At the hybrid DFT (HSE06) level, Os substituting for Ga (Os_Ga) in beta-Ga2O3 (C2/m) (in its lowest form at each charge) (remark: the supercell may bias an open shell's anisotropy; not checked against measurements) shows a P_min (q = 0), lowest principal value of the elastic dipole tensor P_ij (P > 0 for expansion) of 2.8 eV, a second-largest principal component of the elastic dipole tensor for charge state 0 (positive if the defect expands the lattice) of 5.2 eV and a maximum eigenvalue of the elastic dipole tensor P_ij for q = 0 (positive = expansive) of 7.1 eV.
At the HSEsol level, the complex formed by a Ge vacancy and an interstitial H atom (V_Ge–H_i) in rutile GeO2 (P4_2/mnm) (in its lowest form at each charge) (remark: not checked against measurements) shows a min eig(P_ij), elastic dipole tensor, q = -3, E_F − E_VBM = 0 (positive for expansion) of 3.1 eV, an intermediate principal component of the defect elastic dipole in charge state -3, Fermi energy at the valence-band maximum, positive for a defect that expands the host of 12.2 eV and a largest elastic dipole eigenvalue at charge -3, Fermi energy at the valence-band maximum (positive if the lattice expands) of 14.1 eV.
According to DFT (r2SCAN), the complex formed by F substituting for O and Mg substituting for Hf (F_O–Mg_Hf) in monoclinic HfO2 (P2_1/c) (in its lowest form at each charge) (remark: not checked against measurements) has a min eig(P_ij), elastic dipole tensor, q = -1, E_F − E_VBM = 0 (positive for expansion) of -3.9 eV, an intermediate principal component of the defect elastic dipole in charge state -1, Fermi energy at the valence-band maximum, positive for a defect that expands the host of 0.4 eV and a largest elastic dipole eigenvalue at charge -1, Fermi energy at the valence-band maximum (positive if the lattice expands) of 3.7 eV.
At the DFT (r2SCAN) level, Zr substituting for Si (Zr_Si) in beta-Si3N4 (P6_3/m) (in its lowest form at each charge) (remark: not checked against measurements) shows a P_min (q = 0), lowest principal value of the elastic dipole tensor P_ij (P > 0 for expansion) of 14.5 eV, a second-largest principal component of the elastic dipole tensor for charge state 0 (positive if the defect expands the lattice) of 21.8 eV and a maximum eigenvalue of the elastic dipole tensor P_ij for q = 0 (positive = expansive) of 25.3 eV.
At the DFT (r2SCAN) level, the complex formed by substitutional B and an interstitial H atom (B_Si–H_i) in Si (in its lowest form at each charge) shows a P_min (q = 0), lowest principal value of the elastic dipole tensor P_ij (P > 0 for expansion) of -6.2 eV, a second-largest principal component of the elastic dipole tensor for charge state 0 (positive if the defect expands the lattice) of -6.2 eV and a maximum eigenvalue of the elastic dipole tensor P_ij for q = 0 (positive = expansive) of -0.2 eV.
At the DFT (r2SCAN) level, Fe on Al's site in wurtzite AlN (P63mc) (in its lowest form at each charge) (remark: not checked against measurements) shows a P_min (q = 0), lowest principal value of the elastic dipole tensor P_ij (P > 0 for expansion) of 3.3 eV, a second-largest principal component of the elastic dipole tensor for charge state 0 (positive if the defect expands the lattice) of 3.5 eV and a maximum eigenvalue of the elastic dipole tensor P_ij for q = 0 (positive = expansive) of 3.5 eV.
According to DD-r2SCAN, the complex formed by B substituting for C and an interstitial F atom (B_C–F_i) in 4H-SiC (P6_3mc) (in its lowest form at each charge) (remark: not checked against measurements) has a min eig(P_ij), elastic dipole tensor, q = +1, E_F − E_VBM = 0 (positive for expansion) of 11.4 eV, an intermediate principal component of the defect elastic dipole in charge state +1, Fermi energy at the valence-band maximum, positive for a defect that expands the host of 17.5 eV and a largest elastic dipole eigenvalue at charge +1, Fermi energy at the valence-band maximum (positive if the lattice expands) of 30.1 eV.
According to DFT-PBEsol, an interstitial He atom (He_i) in Mo (in the lowest form on its migration path) (remark: this method missed its lab check) has a P_min, lowest principal value of the elastic dipole tensor P_ij (P > 0 for expansion) of 9.7 eV, an intermediate eigenvalue of the elastic dipole tensor (positive for lattice expansion) of 10.0 eV and an elastic dipole tensor, max. principal value (> 0 for expansion) of 10.0 eV.